Computed values

Compound & Space group & System & Theory & Result \\
\hline
TaNb6Co6 & R-3m & - & vdW-DF-cx & density of states within about 0.4 eV of the Fermi level 1.083 states/eV per atom \\
Hf3TiTa4Si4 & Amm2 & -3% uniaxial strain along [010], other dimensions held & DFT-r2SCAN & density of states within about 0.4 eV of the Fermi level 0.449 states/eV per atom; uniaxial stress, positive in tension -12.64 GPa \\
Ga2ZnPd4Sc & No. 123 & P4/mmm site ordering, fraction of unlike pairs = 100% & DFT-PBEsol & density of states within about 0.4 eV of the Fermi level 0.469 states/eV per atom \\
Al2Au6Ni3Ir & No. 156 & - & AM05 & density of states within about 0.4 eV of the Fermi level 0.678 states/eV per atom \\
Ca3W2O7 & I4/mmm & - & r2SCAN+rVV10 & density of states within about 0.4 eV of the Fermi level 0.344 states/eV per atom \\
W4ZrSe10 & No. 164 & - & GFN1-xTB (tight binding) & density of states within about 0.4 eV of the Fermi level 0.516 states/eV per atom \\
alpha-AlTi3C2 & - & +4.5% [1-100]/[0001] shear strain & DFT-r2SCAN & density of states within about 0.4 eV of the Fermi level 0.300 states/eV per atom; energy relative to the unstrained cell 10.18 meV/atom; shear stress 5.661 GPa \\
GaBiAg2Se4 & No. 2 & C2/m atomic arrangement & MS-PBEl & density of states within about 0.4 eV of the Fermi level 0.226 states/eV per atom \\
Pd2Mo & No. 139 & - & AM05 & density of states within about 0.4 eV of the Fermi level 0.747 states/eV per atom \\
Ta2Sc2BC2 & No. 1 & - & vdW-DF-cx & density of states within about 0.4 eV of the Fermi level 0.418 states/eV per atom \\
Ni4Au3 & No. 12 & in the ferromagnetic phase & AM05 & density of states within about 0.4 eV of the Fermi level 1.516 states/eV per atom; spin polarisation near the Fermi level -47.09 %; largest spin moment on one atom 0.474 μB \\
Nb10Ta & No. 12 & - & DFT-PBEsol & density of states within about 0.4 eV of the Fermi level 1.383 states/eV per atom \\